Calculated properties

formula  case  functional  remark  electron kinetic energy at the ionisation cross-section peak (E_peak) [eV]
gaseous SnH3(hmds)  name: (bis(trimethylsilyl)amido)trihydridotin  binary-encounter-Bethe (BEB) theory on G0W0 levels//ωB97X-D3(BJ)  not checked against measurements  67
gaseous AlH(nBu)  name: butylhydridoaluminium  binary-encounter-Bethe (BEB) theory on G0W0 levels//ωB97X-D3(BJ)  not checked against measurements  65
gaseous BCl2(dmae)  name: dichloro(2-dimethylaminoethoxy)borane  binary-encounter-Bethe (BEB) theory on G0W0 levels//ωB97X-D3(BJ)  not checked against measurements  75
gaseous InClBr2  name: dibromochloroindium  binary-encounter-Bethe (BEB) theory on G0W0 levels//ωB97X-D3(BJ)  not checked against measurements  66
gaseous IF  name: iodine monofluoride  binary-encounter-Bethe (BEB) theory on G0W0 levels//ωB97X-D3(BJ)  not checked against measurements  72